Calculated properties

[r²SCAN + spin-orbit coupling] Ge3AsP2 in C2/m, electrons (remark: The undoped crystal's own electrons and holes change the coefficient by 10 μV/K or more up to 10¹⁹ per cm³ at 900 K, and the second set's often at heavier doping and lower temperature too. Those values hang on the gap, and on giving electrons and holes the same relaxation time. r2SCAN usually makes a gap too narrow. HSE06 gives these bands a gap of 1.07 eV): 600 K Seebeck coefficient when doped to 1e+18 carriers per cubic centimeter = -620 μV/K, 600 K Seebeck coefficient when doped to 1e+19 carriers per cubic centimeter = -428 μV/K, 600 K Seebeck coefficient when doped to 1e+20 carriers per cubic centimeter = -251 μV/K, 600 K Seebeck coefficient when doped to 1e+21 carriers per cubic centimeter = -117 μV/K
[r2SCAN] CaLaNS in R3m, No. 160 (remark: without LO-TO splitting): highest phonon wavenumber at q = 0 (without LO–TO splitting) = 399 1/cm
[r2SCAN] Li₂Si₂O₅ in Ccc2, No. 37 (remark: without LO-TO splitting): highest phonon wavenumber at q = 0 (without LO–TO splitting) = 1175 1/cm
[r2SCAN] Bi14O16(SeO4)5 in C2 (remark: signs depend on the cell's orientation): r63 Pockels coefficient = 0.12 pm/V, r12 Pockels coefficient = -0.08 pm/V